At the HSE level, In₃AsS₃ (#8) shows a shortest In nearest-neighbour distance of 2.396 Å and a maximum first-shell In–neighbour separation r_max of 2.635 Å.

At the r2SCAN+D3(BJ) level, ordered In₀.₅Ga₀.₅SeI (#8) shows a shortest In nearest-neighbour distance of 2.618 Å and a maximum first-shell In–neighbour separation r_max of 2.689 Å.

At the r²SCAN level, InGaAs2 (Cm) shows a shortest In nearest-neighbour distance of 2.597 Å and a maximum first-shell In–neighbour separation r_max of 2.651 Å.

At the HSE06+D3 level, InSe (#12) shows a shortest In nearest-neighbour distance of 2.664 Å and a maximum first-shell In–neighbour separation r_max of 2.785 Å.

According to r²SCAN, CsTlIn₂I₄ (#10) has a shortest In nearest-neighbour distance of 3.471 Å and a maximum first-shell In–neighbour separation r_max of 3.598 Å.